Computed values

Compound  Space group  Functional  Result
LiGdRhSb  F-43m  DFT-r2SCAN  DOS effective mass m_d* of the conduction band 1.5 mₑ; effective density of states in the conduction band at 300 K 4.8e+19 cm⁻³; energy of the next same-spin conduction band above the lowest conduction band 0.51 eV; valence-band hole effective mass 0.34 mₑ; valence band DOS mass 1.6 mₑ; valence-band effective DOS at 300 K 5.3e+19 cm⁻³
KMnScS3  Cmcm  DFT-r2SCAN  DOS effective mass m_d* of the conduction band 3.7 mₑ; effective density of states in the conduction band at 300 K 1.8e+20 cm⁻³; energy of the next same-spin conduction band above the lowest conduction band 0.08 eV; valence-band hole effective mass 3.3 mₑ; valence band DOS mass 7.6 mₑ; valence-band effective DOS at 300 K 5.2e+20 cm⁻³
CsHgScSe3  Cmcm  r2SCAN+rVV10  DOS effective mass m_d* of the conduction band 1.1 mₑ; effective density of states in the conduction band at 300 K 3e+19 cm⁻³; energy of the next conduction band above the lowest one 0.00 eV; valence-band hole effective mass 0.58 mₑ; valence band DOS mass 1.1 mₑ; valence-band effective DOS at 300 K 2.9e+19 cm⁻³
C4H2ClN3O2  Pna21  r2SCAN+rVV10  DOS effective mass m_d* of the conduction band 9.2 mₑ; effective density of states in the conduction band at 300 K 7e+20 cm⁻³; energy of the next conduction band above the lowest one 0.00 eV; valence-band hole effective mass 8.5 mₑ; valence band DOS mass 10 mₑ; valence-band effective DOS at 300 K 8.4e+20 cm⁻³
Na4Sm3TmS8  R-3m  DFT-r2SCAN  DOS effective mass m_d* of the conduction band 0.71 mₑ; effective density of states in the conduction band at 300 K 1.5e+19 cm⁻³; energy of the next conduction band above the lowest one 0.04 eV; valence-band hole effective mass 1.2 mₑ; valence band DOS mass 2.6 mₑ; valence-band effective DOS at 300 K 1.1e+20 cm⁻³
InTiSbO6  P-31c  DFT-r2SCAN  DOS effective mass m_d* of the conduction band 0.83 mₑ; effective density of states in the conduction band at 300 K 1.9e+19 cm⁻³; energy of the next conduction band above the lowest one 0.00 eV; valence-band hole effective mass 5.1 mₑ; valence band DOS mass 20 mₑ; valence-band effective DOS at 300 K 2.3e+21 cm⁻³
AsSBr  P21/c  r2SCAN+rVV10  DOS effective mass m_d* of the conduction band 0.83 mₑ; effective density of states in the conduction band at 300 K 1.9e+19 cm⁻³; energy of the next conduction band above the lowest one 0.05 eV; valence-band hole effective mass 2.4 mₑ; valence band DOS mass 3.5 mₑ; valence-band effective DOS at 300 K 1.6e+20 cm⁻³
AgV2O6H  C2/c  DFT-r2SCAN  DOS effective mass m_d* of the conduction band 6.4 mₑ; effective density of states in the conduction band at 300 K 4e+20 cm⁻³; energy of the next conduction band above the lowest one 0.00 eV; valence-band hole effective mass 4.9 mₑ; valence band DOS mass 5.5 mₑ; valence-band effective DOS at 300 K 3.2e+20 cm⁻³
Tl2SnBr6  I4/m  r2SCAN+rVV10  DOS effective mass m_d* of the conduction band 0.48 mₑ; effective density of states in the conduction band at 300 K 8.4e+18 cm⁻³; energy of the next conduction band above the lowest one 3.71 eV; valence-band hole effective mass 1.3 mₑ; valence band DOS mass 2.0 mₑ; valence-band effective DOS at 300 K 7e+19 cm⁻³
C19H13ClN2  P-1  r2SCAN+rVV10  DOS effective mass m_d* of the conduction band 2.7 mₑ; effective density of states in the conduction band at 300 K 1.1e+20 cm⁻³; energy of the next conduction band above the lowest one 0.07 eV; valence-band hole effective mass 16 mₑ; valence band DOS mass 8.2 mₑ; valence-band effective DOS at 300 K 5.9e+20 cm⁻³
Cs2TlMgCl5  Immm  r2SCAN+rVV10  DOS effective mass m_d* of the conduction band 1.1 mₑ; effective density of states in the conduction band at 300 K 3.1e+19 cm⁻³; energy of the next conduction band above the lowest one 1.06 eV; valence-band hole effective mass 2.2 mₑ; valence band DOS mass 4.0 mₑ; valence-band effective DOS at 300 K 2e+20 cm⁻³
CuTiF6  I4/mmm  DFT-r2SCAN  DOS effective mass m_d* of the conduction band 2.8 mₑ; effective density of states in the conduction band at 300 K 1.2e+20 cm⁻³; energy of the next same-spin conduction band above the lowest conduction band 1.82 eV; energy distance to the bottom of the conduction band of opposite spin 1.90 eV; valence-band hole effective mass 2.5 mₑ; valence band DOS mass 5.4 mₑ
BaNiC2  Amm2  DFT-r2SCAN  DOS effective mass m_d* of the conduction band 3.8 mₑ; effective density of states in the conduction band at 300 K 1.9e+20 cm⁻³; energy of the next conduction band above the lowest one 1.37 eV; valence-band hole effective mass 1.7 mₑ; valence band DOS mass 3.4 mₑ; valence-band effective DOS at 300 K 1.5e+20 cm⁻³
LiAgCo2F8  Cmmm  r2SCAN+U  DOS effective mass m_d* of the conduction band 5.2 mₑ; effective density of states in the conduction band at 300 K 3e+20 cm⁻³; energy of the next same-spin conduction band above the lowest conduction band 0.08 eV; valence-band hole effective mass 0.54 mₑ; valence band DOS mass 2.3 mₑ; valence-band effective DOS at 300 K 8.9e+19 cm⁻³
Cs4Ca3H10  I4/mmm  DFT-r2SCAN  DOS effective mass m_d* of the conduction band 1.8 mₑ; effective density of states in the conduction band at 300 K 6.1e+19 cm⁻³; energy of the next conduction band above the lowest one 0.31 eV; valence-band hole effective mass 1.8 mₑ; valence band DOS mass 3.7 mₑ; valence-band effective DOS at 300 K 1.8e+20 cm⁻³
Na2CuAsS4  I-4  DFT-r2SCAN  DOS effective mass m_d* of the conduction band 3.3 mₑ; effective density of states in the conduction band at 300 K 1.5e+20 cm⁻³; energy of the next conduction band above the lowest one 1.35 eV; valence-band hole effective mass 3.5 mₑ; valence band DOS mass 4.0 mₑ; valence-band effective DOS at 300 K 2e+20 cm⁻³
(NH4)3Fe(PO3F)2F2  P21/m  r2SCAN+U+rVV10  DOS effective mass m_d* of the conduction band 25 mₑ; effective density of states in the conduction band at 300 K 3.2e+21 cm⁻³; energy of the next same-spin conduction band above the lowest conduction band 0.00 eV; valence-band hole effective mass 4.3 mₑ; valence band DOS mass 10 mₑ; valence-band effective DOS at 300 K 8.1e+20 cm⁻³
cubic Rb2S  -  r2SCAN+rVV10  DOS effective mass m_d* of the conduction band 0.36 mₑ; effective density of states in the conduction band at 300 K 5.3e+18 cm⁻³; energy of the next conduction band above the lowest one 2.73 eV; valence-band hole effective mass 4.5 mₑ; valence band DOS mass 17 mₑ; valence-band effective DOS at 300 K 1.8e+21 cm⁻³
Na4US5  I4/m  DFT-r2SCAN  DOS effective mass m_d* of the conduction band 36 mₑ; effective density of states in the conduction band at 300 K 5.4e+21 cm⁻³; energy of the next conduction band above the lowest one 0.09 eV; valence-band hole effective mass 5.8 mₑ; valence band DOS mass 9.0 mₑ; valence-band effective DOS at 300 K 6.8e+20 cm⁻³
C18H14N2O5  Cmc21  r2SCAN+rVV10  DOS effective mass m_d* of the conduction band 3.9 mₑ; effective density of states in the conduction band at 300 K 2e+20 cm⁻³; energy of the next conduction band above the lowest one 0.14 eV; valence-band hole effective mass 46 mₑ; valence band DOS mass 16 mₑ; valence-band effective DOS at 300 K 1.5e+21 cm⁻³
K3Tl5Br8  R-3m  r2SCAN+rVV10  DOS effective mass m_d* of the conduction band 1.0 mₑ; effective density of states in the conduction band at 300 K 2.7e+19 cm⁻³; energy of the next conduction band above the lowest one 0.00 eV; valence-band hole effective mass 0.42 mₑ; valence band DOS mass 0.40 mₑ; valence-band effective DOS at 300 K 6.3e+18 cm⁻³
Ba2CdSi2O7  P-421m  DFT-r2SCAN  DOS effective mass m_d* of the conduction band 0.49 mₑ; effective density of states in the conduction band at 300 K 8.6e+18 cm⁻³; energy of the next conduction band above the lowest one 1.56 eV; valence-band hole effective mass 2.8 mₑ; valence band DOS mass 2.9 mₑ; valence-band effective DOS at 300 K 1.3e+20 cm⁻³
NaIn2GaF6  Fm-3m  DFT-r2SCAN  DOS effective mass m_d* of the conduction band 1.2 mₑ; effective density of states in the conduction band at 300 K 3.1e+19 cm⁻³; energy of the next conduction band above the lowest one 1.11 eV; valence-band hole effective mass 2.0 mₑ; valence band DOS mass 4.8 mₑ; valence-band effective DOS at 300 K 2.7e+20 cm⁻³
KLiZn2Cl6  C2/c  r2SCAN+rVV10  DOS effective mass m_d* of the conduction band 0.53 mₑ; effective density of states in the conduction band at 300 K 9.7e+18 cm⁻³; energy of the next conduction band above the lowest one 0.70 eV; valence-band hole effective mass 7.5 mₑ; valence band DOS mass 6.7 mₑ; valence-band effective DOS at 300 K 4.3e+20 cm⁻³
Cs2WBr4F2  C2/m  r2SCAN+U+rVV10  DOS effective mass m_d* of the conduction band 13 mₑ; effective density of states in the conduction band at 300 K 1.2e+21 cm⁻³; energy of the next same-spin conduction band above the lowest conduction band 0.99 eV; valence-band hole effective mass 9.3 mₑ; valence band DOS mass 7.8 mₑ; valence-band effective DOS at 300 K 5.4e+20 cm⁻³
SrV13O18  P1  r2SCAN+U  DOS effective mass m_d* of the conduction band 10 mₑ; effective density of states in the conduction band at 300 K 8.3e+20 cm⁻³; energy of the next same-spin conduction band above the lowest conduction band 0.01 eV; valence-band hole effective mass 15 mₑ; valence band DOS mass 9.7 mₑ; valence-band effective DOS at 300 K 7.6e+20 cm⁻³
BaMg2Bi2  I4/mmm  r2SCAN+rVV10  DOS effective mass m_d* of the conduction band 0.76 mₑ; effective density of states in the conduction band at 300 K 1.7e+19 cm⁻³; energy of the next conduction band above the lowest one 0.00 eV; valence-band hole effective mass 0.30 mₑ; valence band DOS mass 1.0 mₑ; valence-band effective DOS at 300 K 2.5e+19 cm⁻³
Ba4GeBr4  C2/m  r2SCAN+rVV10  DOS effective mass m_d* of the conduction band 0.60 mₑ; effective density of states in the conduction band at 300 K 1.2e+19 cm⁻³; energy of the next conduction band above the lowest one 0.87 eV; valence-band hole effective mass 1.7 mₑ; valence band DOS mass 3.7 mₑ; valence-band effective DOS at 300 K 1.8e+20 cm⁻³
Cs3La2YSe6  C2/m  r2SCAN+rVV10  DOS effective mass m_d* of the conduction band 1.3 mₑ; effective density of states in the conduction band at 300 K 3.7e+19 cm⁻³; energy of the next conduction band above the lowest one 0.31 eV; valence-band hole effective mass 1.0 mₑ; valence band DOS mass 1.9 mₑ; valence-band effective DOS at 300 K 6.8e+19 cm⁻³
HoAgTe2  P-421m  r2SCAN+rVV10  DOS effective mass m_d* of the conduction band 0.74 mₑ; effective density of states in the conduction band at 300 K 1.6e+19 cm⁻³; energy of the next conduction band above the lowest one 0.04 eV; valence-band hole effective mass 0.43 mₑ; valence band DOS mass 0.42 mₑ; valence-band effective DOS at 300 K 6.9e+18 cm⁻³
K2UO2S2  C2/m  DFT-r2SCAN  DOS effective mass m_d* of the conduction band 27 mₑ; effective density of states in the conduction band at 300 K 3.5e+21 cm⁻³; energy of the next conduction band above the lowest one 0.00 eV; valence-band hole effective mass 5.2 mₑ; valence band DOS mass 12 mₑ; valence-band effective DOS at 300 K 9.9e+20 cm⁻³
ilmenite-type ZnGeO3  R-3  DFT-r2SCAN  DOS effective mass m_d* of the conduction band 0.26 mₑ; effective density of states in the conduction band at 300 K 3.3e+18 cm⁻³; energy of the next conduction band above the lowest one 3.65 eV; valence-band hole effective mass 3.0 mₑ; valence band DOS mass 11 mₑ; valence-band effective DOS at 300 K 9e+20 cm⁻³